Computed values

β-Si3N4(0001) with 6.0 NH2 and 6.0 NH per nm², etch step (*N)2(*NH)SiF + HF(g) + NH3(g) → (*N)2SiF2···*NH2 + NH3(g) (HF adding across the Si-N back bond (to *NH), with NH3 as the proton's relay), 1.50 nm² cell; ωB97M-V//r²SCAN+rVV10 with a CCSD(T) cluster correction (remark: not checked against measurements); co-adsorption energy of both molecules before reaction (negative if bound) -1.11 eV; reaction energy (from the separated reactants to the separated products) 0.28 eV; reaction energy (from the separated reactants to the adsorbed products, before desorption) -0.14 eV; desorption energy of the gaseous product 0.42 eV
(101) surface of α-cristobalite SiO2 with 4.9 Q³ silanols per nm², reaction O-H* + BCl3 + NMe3 → O-BCl2* + NMe3·HCl (first ligand exchange), simulation cell of area 1.63 nm²; rev-vdW-DF2//r²SCAN+rVV10 (remark: not checked against measurements); co-adsorption energy of both molecules before reaction (negative if bound) -2.00 eV; reaction energy (from the separated reactants to the separated products, at the best site found) -1.35 eV
a-Si2N2O (1.7 NH2 nm⁻², 3.4 OH nm⁻², 3.4 NH nm⁻²), etch step (*NH)2(*O)SiF + HF(g) + HF(g) → (*NH)(*O)SiF2 + *NH2 + HF(g) (HF breaking the Si-N back bond, with a second HF as the proton's relay), cleaving the 1.71 Å bond of the Si initially bound to F, O, N and N at 1.59, 1.64, 1.69 and 1.71 Å, respectively, 1.18 nm² slab cell; RPBE//r²SCAN+rVV10 (remark: not checked against measurements; a proton is already shared or passed in the adsorbed state; one patch of a glass that a learned potential made; one site of one small amorphous model; the surface is metastable, as it has a lower form); co-adsorption energy of both molecules before reaction (negative if bound) -0.97 eV
Si0.5Ge0.5(100)-(2×1), with one H on each dimer atom, etch step (*Si)2Si(OH)2 + H2O(g) + H2O(g) → (*Si)Si(OH)3 + *SiH + H2O(g) (H2O breaking the Si-Si back bond, with a second H2O as the proton's relay; once the site has reacted with 1 H2O), at the Si that starts bonded to O at 1.64, O at 1.65, Si at 2.36 and Si at 2.36 Å, whose 2.36 Å bond breaks, 1.22 nm² cell; RPBE//r²SCAN+rVV10 (remark: not checked against measurements; one random arrangement of the alloy); co-adsorption energy of both molecules before reaction (negative if bound) -0.45 eV; reaction energy (from the separated reactants to the separated products) -0.21 eV; reaction energy (from the separated reactants to the separated products, at the best site found) -0.38 eV; reaction energy (from the separated reactants to the adsorbed products, before desorption) -0.17 eV; desorption energy of the gaseous product -0.04 eV
chlorinated (110) surface of rutile TiO2 bearing 2.6 Cl/nm² at terminal sites and 2.6 Cl/nm² at bridging sites, etch step *TiCl2 + *O + HF(g) + H2O(g) → *TiCl2-F + *O-H + H2O(g), where F is shared with Ti (HF splitting its H-F bond over TiCl2 and O, with H2O as the proton's relay), site containing one Ti center with initial ligands O (1.83, 1.84, 1.96, 2.01 Å) and Cl (2.47, 2.50 Å), 1.15 nm² slab cell; ωB97M-V//r²SCAN+rVV10 (remark: not checked against measurements; includes the strain of a crowded layer; sensitive to the slab's thickness); co-adsorption energy of both molecules before reaction (negative if bound) -2.21 eV
hydroxylated MgO(111), 13.1 bridging OH/nm², etch step *Mg + *OH + HF(g) + NH3(g) → *Mg-F + H2O(g) + NH3(g) (HF turning OH into H2O, with NH3 as the proton's relay), in-plane cell area of 0.91 nm²; r²SCAN+rVV10 (remark: not checked against measurements); co-adsorption energy of both molecules before reaction (negative if bound) -1.25 eV; reaction energy (from the separated reactants to the separated products, at the best site found) -0.94 eV
H-terminated Si(111) (one H per surface Si atom), etch step (*Si)GeH2(OH) + HF(g) + H2O(g) → *SiH + GeH2F(OH)(g) + H2O(g) (HF breaking the last Ge-Si back bond, with H2O as the proton's relay), in-plane cell area of 1.15 nm²; r²SCAN+rVV10 (remark: not checked against measurements; the reference surface relaxed to a lower form); co-adsorption energy of both molecules before reaction (negative if bound) -1.02 eV; reaction energy (from the separated reactants to the separated products) -0.23 eV; reaction energy (from the separated reactants to the adsorbed products, before desorption) -0.73 eV; desorption energy of both gaseous products 0.49 eV
GaN(10-10) facet whose top Ga atoms each carry one OH and whose top N atoms each carry one H, etch step *Ga + *OH + HF(g) + NH3(g) → *Ga-F + H2O(g) + NH3(g) (HF turning OH into H2O, with NH3 as the proton's relay), in-plane cell area of 0.99 nm²; HSE06-D3(BJ)//r²SCAN+rVV10 (remark: not checked against measurements); co-adsorption energy of both molecules before reaction (negative if bound) -1.34 eV; reaction energy (from the separated reactants to the separated products) -0.20 eV; reaction energy (from the separated reactants to the separated products, at the best site found) -0.20 eV; reaction energy (from the separated reactants to the adsorbed products, before desorption) -1.20 eV; desorption energy of both gaseous products 1.00 eV
a-Al2O3 (7.2 F/nm²), etch step *AlF + *O + HF(g) + HF(g) → *AlF-F + *O-H + HF(g) (HF splitting its H-F bond over AlF and O, with a second HF as the proton's relay), at a site with one Al, initially bonded to F at 1.78 Å and to O at 1.80, 1.88, 1.88 and 1.88 Å, 1.11 nm² cell; rev-vdW-DF2//r²SCAN+rVV10 (remark: not checked against measurements; one patch of a glass that a learned potential made; one site of one small amorphous model; the surface is metastable, as it has a lower form); co-adsorption energy of both molecules before reaction (negative if bound) -2.00 eV; reaction energy (from the separated reactants to the separated products) -1.02 eV; reaction energy (from the separated reactants to the adsorbed products, before desorption) -1.83 eV
Ge(100)-2×1 with each dimer capped by one OH and one H and all OH aligned along one side of the row, etch step (*Ge)2(*GeH)Ge(OH) + HF(g) + HF(g) → (*Ge)(*GeH)GeF(OH) + *GeH + HF(g) (HF breaking the Ge-Ge back bond, with a second HF as the proton's relay), at the Ge whose 2.44 Å bond ruptures, initially bound to O at 1.80 Å and to Ge at 2.44, 2.45 and 2.52 Å, lateral cell area 1.28 nm²; HSE06-D3(BJ)//r²SCAN+rVV10 (remark: not checked against measurements); co-adsorption energy of both molecules before reaction (negative if bound) -1.55 eV; reaction energy (from the separated reactants to the separated products) 0.10 eV; reaction energy (from the separated reactants to the separated products, at the best site found) 0.06 eV; reaction energy (from the separated reactants to the adsorbed products, before desorption) -0.44 eV; desorption energy of the gaseous product 0.54 eV
AlN(10-10) facet whose top Al atoms each carry one NH2 and whose top N atoms each carry one H, etch step *Al + *NH + HF(g) + NH3(g) → *Al-F + *NH-H + NH3(g) (HF splitting its H-F bond over Al and NH, with NH3 as the proton's relay), in-plane cell area of 0.93 nm²; rev-vdW-DF2//r²SCAN+rVV10 (remark: not checked against measurements); co-adsorption energy of both molecules before reaction (negative if bound) -1.10 eV